Computed values

## Y5NiPb3 (space group P63/mcm), neutral Pb-on-Y antisite (8-fold site), 36-atom cell
r2SCAN+rVV10 results
N(E) within ~0.4 eV of E_F: 0.604 states/eV per atom

## intermetallic TiPd2 (space group I4/mmm), gold incorporated on the titanium sublattice (Au_Ti), doped with 11.1% gold
DFT-PBEsol results
N(E) within ~0.4 eV of E_F: 0.598 states/eV per atom

## intermetallic FeAl6 (space group Cmcm), zirconium incorporated on the aluminum sublattice (Zr_Al) (site 2 of 3), substituted fraction x = 1/24
DFT-PBEsol results
N(E) within ~0.4 eV of E_F: 0.369 states/eV per atom

## strontium nickel ruthenium germanide Sr2NiRu3Ge4 (space group C222)
HSEsol results
N(E) within ~0.4 eV of E_F: 0.355 states/eV per atom